First-principles data

Q: What does DFT-HSE06 give for a (010)-oriented surface of Li2AgCl3 [#71] (5.2 Å film)?
A: The ionization potential is 7.01 eV.

Q: What does DFT-HSE06 give for Se_S in a sheet of zirconium disulfide (1 in 24)?
A: The ionization potential is 6.91 eV.

Q: What does HSE06@PBE give for a sheet of PbBr2 [Cmce] (1 layer)?
A: The ionization potential is 7.56 eV.

Task: estimate the rev-vdW-DF2 result for a two-dimensional (2D) nanosheet of 1T-PtSSe (1 layer) (remark: doubtful).
Answer: ionization potential 6.46 eV

Task: estimate the DFT-r2SCAN result for the (11-20) surface of Li2FCl [P3m1] (7.1 Å film).
Answer: ionization potential 7.57 eV

Q: What does DFT-PBEsol give for a (100)-oriented surface of MgHfTiO5 [#12] (10.0 Å film)?
A: The ionization potential is 7.32 eV.

Task: estimate the SCAN result for a two-dimensional (2D) nanosheet of Ga4TeSeS2 (remark: doubtful).
Answer: ionization potential 5.83 eV

Q: What does PBE+D3(BJ) give for a (11-20)-oriented surface of Cd2AsCl [#160] (6.6 Å film)?
A: The ionization potential is 5.25 eV.